Calculated properties

Within HSE06, AgAl₂CuS₃Te in P1 is found to have an energy of mixing from Cu2Al2S3Te and Ag2Al2S3Te in the C2 structure of 10.50 meV/atom.